DFT results

PBEsol predicts that Cd2MgTe3 (space group Cc) has a ΔEf of -0.53 eV per atom.
r2SCAN+SOC predicts that Zn10PtPd (space group C2/m) has a ΔEf of -0.24 eV per atom.
r2SCAN+SOC predicts that Ti3HfCN2 (space group Imm2) has a ΔEf of -1.42 eV per atom.
optB86b-vdW gives HgZnLaMg2 (space group Cmcm) (remark: doubtful: it includes the strain energy of another functional's geometry) a ΔEf of -0.32 eV per atom.
PBEsol predicts that Nb2H (space group C222) has a ΔEf of -0.21 eV per atom.
PET-MAD-S 1.6 (machine-learned potential) gives Al4P3Sb (space group R3m) a ΔEf of -0.55 eV per atom.
TM predicts that TiZr2Al (space group I4/mmm) has a ΔEf of -0.24 eV per atom.
WC gives AlGa4YN6 (space group P3m1) a ΔEf of -0.75 eV per atom.
HSE06 predicts that AlTlPAs (space group P-4m2) has a ΔEf of -0.26 eV per atom.
rSCAN gives PdYGe2 (space group R-3m) (remark: doubtful: it includes the strain energy of another functional's geometry) a ΔEf of -0.75 eV per atom.
MS-B86bl predicts that BaCa4Cd (space group P4/mmm) has a ΔEf of -0.10 eV per atom.
LDA predicts that H2InF5 (space group P1) (remark: doubtful: it includes the strain energy of another functional's geometry) has a ΔEf of -2.21 eV per atom.
r2SCAN gives GaLaSi (space group Pmmm) a ΔEf of -0.80 eV per atom.
HSE06 predicts that Ti4NbC4 (space group I4/m) has a ΔEf of -0.94 eV per atom.
HSE06 gives In6Pd (space group P4/mmm) (remark: doubtful: it includes the strain energy of another functional's geometry) a ΔEf of -0.19 eV per atom.
HSE06 gives Rh3Sb (space group I4/mmm) a ΔEf of -0.38 eV per atom.
PBEsol gives Al3MoY2 (space group R-3m) a ΔEf of -0.39 eV per atom.
LDA gives Ta3NbCo4Ge4 (space group P-43m) a ΔEf of -0.60 eV per atom.
PBEsol predicts that Pt3K2Te4 (space group Fmmm) has a ΔEf of -0.53 eV per atom.
WC predicts that ZnBa2SbO6 (space group Fm-3m) (remark: doubtful: it includes the strain energy of another functional's geometry) has a ΔEf of -2.01 eV per atom.
r2SCAN gives SrBaK2Sb2 (space group P-4m2) a ΔEf of -0.95 eV per atom.
r2SCAN predicts that Zn2Hg2CdSe5 (space group R3m) has a ΔEf of -0.56 eV per atom.
r2SCAN+SOC gives BaAuPb3 (space group I4mm) a ΔEf of -0.49 eV per atom.
optPBE-vdW gives PtSnZrS6 (space group Cm) a ΔEf of -0.88 eV per atom.
PET-MAD-S 1.6 (machine-learned potential) gives RbKAg2Se2 (space group P4mm) a ΔEf of -0.80 eV per atom.
rSCAN gives TiGe (space group P63/mmc) a ΔEf of -0.56 eV per atom.
MACE-MPA-0 (machine-learned potential) predicts that Ti3Fe2Ga (space group P4/mmm) has a ΔEf of -0.40 eV per atom.
PET-OMAD-S (machine-learned potential) predicts that SrLaRu2Ge2 (space group P4mm) has a ΔEf of -0.61 eV per atom.
OFR2 predicts that Al2RhTi (space group P4mm) has a ΔEf of -0.59 eV per atom.
HSE06 gives LaBa2SbO6 (space group Fm-3m) (remark: doubtful: it includes the strain energy of another functional's geometry) a ΔEf of -2.72 eV per atom.
rev-vdW-DF2 gives ReMoS3Te (space group P3m1) a ΔEf of -0.56 eV per atom.
SevenNet-0 (machine-learned potential) gives Al2Zn2La (space group I4/mmm) a ΔEf of -0.47 eV per atom.